We ran r2SCAN meta-GGA on the N_i defect in orthorhombic HfSi2 (hafnium disilicide) [Cmcm, no. 63] (remark: not checked against measurements) and found that its ΔE_f relative to the most stable N site (Hf-rich limit set by E_f = 0 for a native defect) is 0.79 eV, its ΔE_f relative to the most stable N site (Si-rich limit set by E_f = 0 for a native defect) is 1.29 eV and its formation energy relative to the most stable N site, at the midpoint of the chemical potential range is 0.37 eV.

When the N_i-v_La complex in tetragonal LaSi2 (lanthanum disilicide) [I4_1/amd, no. 141] is calculated with RPBE (remark: not checked against measurements), the ΔE_f relative to the most stable N site (La-rich limit set by E_f = 0 for a native defect) is 2.61 eV, the ΔE_f relative to the most stable N site (Si-rich limit set by E_f = 0 for a native defect) is 0.00 eV and the formation energy relative to the most stable N site, at the midpoint of the chemical potential range is 0.99 eV.